Calculated properties

r2SCAN+rVV10 gives TeO2 [C2/c] (no spin) a density of 5.77 g/cm³ and a cohesive energy of 3.84 eV/atom. When TeO2 (P41212) is measured, the cohesive energy is 241.8 kcal/mol. When TeO2 (paratellurite, P41212) is measured, the density is 5.99 g/cm³ (298 K).
HSE06 hybrid DFT predicts that trigonal HgCd2Br6 [P-31m] has a calculated band gap of 3.14 eV.
r2SCAN meta-GGA gives cubic Au3NbSe4 [P-43m] an electronic permittivity of 8.12.
r2SCAN meta-GGA gives triclinic Ta2O5 (tantalum pentoxide) [P-1] a net moment of 0.00 μB/atom.